DFT results

Task: estimate the HSE06 ΔSCF on r2SCAN+rVV10 geometries result for a C atom (in C8H23N4Ta; bonded to 2 H and N) of the adsorbed product of the step O-Ta(NMe2)4* + H → O-Ta(NMe2)3(NMeCH2)* + H2 (earlier: Ta(NMe2)5 binds at O-H and loses NMe2 as HNMe2) on α-cristobalite SiO2(101) with 4.9 single silanols per nm² (coverage 0.61 per nm²) (remark: its lab check passed, but had no case like this; the product may have lower forms).
Answer: core-level C 1s binding energy (from the vacuum level of the adsorbate-free surface, calibrated to one measured line) 289.89 eV

Task: estimate the HSE06 ΔSCF on r2SCAN+rVV10 geometries result for a C atom (in C7H12NOZr; bonded to 3 H and N; one of 2 alike) of the adsorbed product of the step O-Zr(C5H5)(NMe2)2* + H2O → O-Zr(C5H5)(NMe2)(OH)* + HNMe2 (earlier: ZrCp(NMe2)3 binds at O-H and loses NMe2 as HNMe2) on monoclinic HfO2(-111) hydroxylated to 2.3 bridged and 2.3 terminal OH groups/nm² (surface coverage 0.76 nm⁻²) (remark: its lab check passed, but had no case like this; the product may have lower forms).
Answer: core-level C 1s binding energy (from the vacuum level of the adsorbate-free surface, calibrated to one measured line) 290.41 eV